Calculated properties

| crystal | space group | case | measured | method | remark | result |
|---|---|---|---|---|---|---|
| silver magnesium indium selenide (AgMg2InSe4) | Pmn21 | (100) surface plane | - | DFT (r2SCAN) | - | E_surf 0.42 J/m2 |
| Ba3ZnNb2O9 | Cmmm | - | - | DFT (r2SCAN) | - | ion-clamped dielectric constant (r²SCAN) 4.86 |
| Ag2CdGeTe3Se | Cm | - | - | HSE06+D3 | - | computed bandgap energy 0.74 eV |
| barium gallium oxide (Ba3Ga2O6) | Ccce | - | - | DFT (r2SCAN) | - | computed smallest direct gap 2.68 eV |
| lead tin germanide (PbSn2Ge) | I-42d | - | - | r2SCAN+rVV10 | - | ΔEf 0.11 eV/atom |
| intermetallic NiCu5 | P-3m1 | - | - | DFT (r2SCAN) | - | shear modulus 65 GPa; Young's modulus 174 GPa |
| niobium vanadium carbide (NbV3C2) | Imma | (211) surface plane | - | DFT (r2SCAN) | - | E_surf 2.70 J/m2 |
| BaCaSb3 | Pnna | (201) surface | - | r2SCAN+rVV10 | perhaps lowered by a distortion | E_surf 0.53 J/m2 |
| ordered SrSe0.75S0.25 | R-3m | - | - | r2SCAN+rVV10 | - | ΔEf -2.41 eV/atom |
| gallium aluminum phosphide (GaAl2P3) | Cc | - | - | hybrid DFT (HSE06) | - | valence band complexity factor Nv*K* from HSE06 2.9; smallest eigenvalue of the HSE06 hole effective mass tensor 0.60 m_0; largest eigenvalue of the HSE06 hole effective mass tensor 0.63 m_0; HSE06 minimum direct VB1–VB2 splitting near the VBM 0.00 eV; assured HSE06 complexity factor for holes 2.9; assured m*_DOS,h (HSE06) 1.25 m_0 |
| calcium molybdenum oxide (Ca3MoO6) | P21/c | (001) surface plane, against: SiC | - | DFT (r2SCAN) | from the mean of two faces 0.9 eV apart; about 0.8 eV more on a face of like energy | ionization potential (semilocal DFT) 5.77 eV; EA (semi-local DFT) 2.99 eV |
| intermetallic Sc2Au | Pnma | - | - | DFT (PBEsol) | - | mass per unit volume 7.68 g/cc; energy relative to competing phases -75 meV atom⁻¹; density of states at the Fermi energy 0.80 per eV per atom |
| (001) defect stannite HgIn2Te4 surface | - | - | - | r2SCAN+rVV10 | may be polar | E_surf 0.48 J/m2 |
| Zr3P | P42/n | (120) surface | - | DFT (PBEsol) | - | E_surf 1.98 J/m2 |
| lead indium telluride (Pb4InTe5) | I4/mmm | - | - | r2SCAN+rVV10 | - | computed bandgap energy 0.00 eV |
| GdSbO4 | C2/c | - | - | DFT (r2SCAN) | - | B0 154 GPa |
| YSBr | Pmmn | - | - | r2SCAN+rVV10 | - | magnetic moment 0.00 μB per atom |
| potassium tin arsenide (KSnAs) | P63mc | - | - | an optimally tuned hybrid (PBE-based, with a spin-orbit correction) | - | computed optimally tuned hybrid-functional separation between the lowest direct gap and the fundamental gap 0.03 eV |
| Zr4Mo7TeO32 | P1 | - | - | r2SCANh | - | V/N 12.9 Å3/atom |
| (101) intermetallic Li2Ag6Al surface | P42/mnm | - | - | DFT (r2SCAN) | - | vacuum work function 3.78 eV |
| yttrium aluminum oxide (YAlO3) | Pnma | start: r²SCAN | - | G0W0 from r2SCAN | - | minimum direct band gap Eg (G0W0 on r2SCAN) 8.46 eV; G₀W₀/r²SCAN gap difference Eg(direct) − Eg(fundamental) 0.02 eV |
| B3 MgS | - | - | MgS (cubic, Fm-3m): density = 2.68 g/cm³ (theoretical density) | hybrid DFT (HSE06) | - | computed smallest direct gap 4.53 eV; mass per unit volume 2.06 g/cc; energy relative to competing phases 22 meV atom⁻¹ |
| As2Te2S | R-3m | interstitial N (N_i) | - | r2SCAN+rVV10, against HSE06's band edges | relaxed again to a volume 8% larger than its try's | defect donor level below the conduction band edge 0.66 eV; acceptor ionisation energy (EA − EV) 0.35 eV; deepest defect level measured from the nearest band edge 0.35 eV |
| calcium niobium oxide (CaNb3O6) | Immm | (101) surface plane | - | DFT (r2SCAN) | - | r2SCAN energy change on adsorption of H2 without dissociation -0.08 eV |
| yttrium gallium telluride (Y3GaTe2) | C2/m | - | - | r2SCAN+rVV10 | - | magnetic moment 0.00 μB per atom |
| (100) intermetallic Zr2Co3Ni4 surface | Fmmm | - | - | DFT (r2SCAN) | - | vacuum work function 4.03 eV |
| Ba3O2Br | P21/m | - | - | DFT (r2SCAN) | - | V/N 34.0 Å3/atom |
| Ta4Nb3 | R-3m | - | - | DFT (r2SCAN) | - | computed bandgap energy 0.00 eV |
| double perovskite LiLa2MoO6 | - | - | - | r2SCANh | - | computed bandgap energy 1.16 eV |
| argyrodite-type Ag7TaS6 | Pc | - | - | DFT (r2SCAN) | - | magnetic moment 0.00 μB per atom |
| potassium barium vanadium sulfide (KBaVS4) | Pnma | (001) surface plane | - | r2SCAN+rVV10 | - | E_surf 0.36 J/m2 |
| lithium cadmium titanium oxide (Li2CdTiO4) | I-4m2 | - | - | DFT (r2SCAN) | - | magnetic moment 0.00 μB per atom |